First-principles data

compound & system & functional & remark & infrared intensity I_⊥ (per cell, field perpendicular to the surface plane) [km/mol] \\
\hline
amorphous SiO2 surface with 4.1 OH groups per nm² & band of the Si-O stretch of OH bonded to Si (mixed with the motion of the slab's own bonds; the higher in wavenumber of 2 such; 4 modes per cell) at the reacting site before the step O-H* + O-MoOCl3* → (O)2MoOCl2* + HCl (earlier: MoOCl4 binds at O-H and loses Cl as HCl), simulation cell of 1.5 nm² & DFT-PBEsol & not checked against measurements; one small patch, and a learned potential made the glass & 450 \\